AuMg5Zn2 (Fmmm), neutral gold self-interstitial (Au_i), 32-atom cell / PBEsol / N(E) within ~0.4 eV of EF 0.317 states/eV per atom
Ga3Mg3PdPt2(10-10) slab (P-62m), 6.0 Å film / r²SCAN+D3(BJ)-ATM (remark: doubtful: it includes the strain energy of another functional's geometry) / surface formation energy 1.51 J/m²
BaFe2O14Si4Sr2 (C2) / HSE06 / max. atomic spin moment ms 4.243 μB
CdHgSTe (R3m), neutral Cd-on-Hg antisite (next to 3 S and 1 Te), 32-atom cell, from the pure elements / r²SCAN / formation energy E_f -1.03 eV
Au3Cu2In3Pd (P-62m), neutral indium vacancy defect (Vac_In), 27-atom cell, from the pure elements / HSE06 (remark: doubtful: it includes the strain energy of another functional's geometry) / formation energy E_f 0.84 eV
YPt2Ge2 (P4/nmm), neutral Ge vacancy (5-fold site), 30-atom cell / PBEsol / N(E) within ~0.4 eV of EF 0.518 states/eV per atom
Sn3Si3CGe5 (Cm), neutral Sn vacancy (next to 1 C), 36-atom cell / r²SCAN / N(E) within ~0.4 eV of EF 0.182 states/eV per atom
Co2Ni5Rh4 (P-1) / r²SCAN (remark: doubtful) / E_f 0.02 eV/atom
Mo3S2SeTe3 (Cm), substitutional iron on the molybdenum site (Fe_Mo) (next to 1 S, 2 Se and 3 Te), 1 in 15 / HSEsol / total magnetization of the cell 2 μB / max. atomic spin moment ms 2.981 μB
Pb5SeSn3Te7 (R3m) / r²SCAN / a 4.543 Å / cell length c 89.15 Å
AlGa2Hf2 (Fdd2) / r²SCAN / a 9.340 Å / lattice parameter b 13.91 Å / cell length c 5.379 Å
RbScHgBr6 (P312), neutral H interstitial, 27-atom cell / HSE06 (remark: doubtful: a missing or small moment may come from starting with too little spin, or none) / computed largest eigenvalue gap in the neighborhood of the Fermi level 2.461 eV / computed HOMO-LUMO gap 0.000 eV
IrSe4Sn (C2/m), free-standing 2D crystal, 2 layers / LDA / N(E) within ~0.2 eV of EF 0.630 states/eV per atom
ErTlSe2 (R-3m) / HSE06 (remark: doubtful) / computed band gap Eg 1.41 eV
NbSSe3W (Pmn21), free-standing 2D crystal, 3 layers / r²SCAN+D3(BJ) / N(E) within ~0.2 eV of EF 0.411 states/eV per atom
CoCu3Ti4 (P4mm), substitutional molybdenum on the titanium site (Mo_Ti) (site 1 of 3), 1 in 16 / HSE06 (remark: doubtful: it includes the strain energy of another functional's geometry) / substitution energy E_sub 0.36 eV
Al4Ni2TiZn (I4/mmm), substitutional scandium on the titanium site (Sc_Ti), 1 in 4 / r²SCAN / substitution energy E_sub 0.17 eV
Ga2MgTe4 (I-4), substitutional cadmium on the magnesium site (Cd_Mg), 1 in 5 / sX-LDA / computed largest eigenvalue gap in the neighborhood of the Fermi level 1.924 eV / computed HOMO-LUMO gap 1.924 eV
As2BaO8Se (C2/m) / PBEsol / K0 53 GPa
WTiMo2Se8 (Imm2), neutral Mo-on-Se antisite (site 1 of 4), 24-atom cell / rVV10 (remark: doubtful: the cells may differ in a second way, such as a distortion that only some of them made, so their differences needn't come from the stated change) / N(E) within ~0.4 eV of EF 0.303 states/eV per atom
At2Cd (R-3m), free-standing 2D crystal, 2 layers / HSE06+D3 / cleavage energy Ecl 0.16 J/m²
Ni6Au2Sn9Pb3 (Pm) / PBEsol / E_f -0.16 eV/atom
CaCoF5 (C2/c), neutral cobalt self-interstitial (Co_i), 28-atom cell / r²SCAN (remark: not the ground state) / total magnetization of the cell 17 μB / max. atomic spin moment ms 3.069 μB
CuNb2Zn3 (P63/mmc), substitutional lithium on the zinc site (Li_Zn), 1 in 18 / PET-OMat-S (machine-learned potential) / substitution energy E_sub 0.70 eV
CoMg2O6W (R3), neutral lithium at an interstitial site (Li_i), 40-atom cell / PBEsol+DMFT / largest long-lived d-shell local moment in the paramagnetic state 2.852 μB / largest equal-time local magnetic moment of any d shell 2.882 μB
AsBiPd5 (P4/mmm), neutral bismuth-on-arsenic antisite (Bi_As), 28-atom cell, from the pure elements / HSE06 (remark: doubtful: it includes the strain energy of another functional's geometry) / formation energy E_f 1.24 eV
AlCCrTa(11-20) slab (P-6m2), 6.0 Å film / PBEsol / work function Φ 3.93 eV
MnTa (Pm-3m) / MACE-MPA-0 (machine-learned potential) / average volume per atom 14.3 Å³/atom
Nb5Si4 (P63/mcm), As substituting for Si (8-fold site), 1 in 16 / r²SCAN / N(E) within ~0.4 eV of EF 0.523 states/eV per atom
Ga4Al3P3As4 (R3m), neutral P interstitial, 42-atom cell / AK13 (remark: doubtful) / total magnetization of the cell 0.335 μB / max. atomic spin moment ms 0.053 μB
Au5La4Y(110) slab (P4/mmm), 7.8 Å film / PBEsol / N(E) within ~0.2 eV of EF 0.965 states/eV per atom
NpOSe (P4/nmm), neutral O vacancy, 24-atom cell, from the pure elements / PBEsol (remark: doubtful) / formation energy E_f 4.83 eV